NiRuSi4 (space group P4/mmm)
functional: RPBE
remark: doubtful: the cell and its end members may not have kept one structure
enthalpy of mixing ΔH_mix from the Fm-3m end members NiSi2 and RuSi2: -53.94 meV/atom

NiRu3Si8 (space group Pm-3m)
functional: DFT-PBEsol
enthalpy of mixing ΔH_mix from the Fm-3m end members NiSi2 and RuSi2: -38.69 meV/atom

Ni3RuSi8 (space group Pm-3m)
functional: DFT-PBE
enthalpy of mixing ΔH_mix from the Fm-3m end members NiSi2 and RuSi2: -51.18 meV/atom